DFT results

[r2SCAN] a-InGaZnO4 (low density, 4.75 g/cc), O atom (bonded to 1 In, 1 Ga and 2 Zn; 2.91 Å from the defect) at an O vacancy holding two H (charge 0; as two H on metals; the missing O was bonded to 2 In and 1 Zn; nearest metals In at 2.1 Å, In at 2.5 Å, Zn at 2.5 Å, Zn at 2.6 Å and Zn at 3.7 Å) (remark: not checked against measurements; a learned potential made the glass; with the core hole its sign may differ): initial-state O 1s core-level binding energy shift relative to the O average in the defect-free film = 0.47 eV, O 1s binding energy shift in the initial-state approximation, relative to the same atom without the defect = 0.06 eV